r2SCAN run on 1T-silicon ditelluride, (0001) surface, slab: large finished: adsorption energy of H by r2SCAN = 0.60 eV, adsorption energy of OOH by r2SCAN = 4.83 eV, adsorption energy of H less that of OOH by r2SCAN = -4.22 eV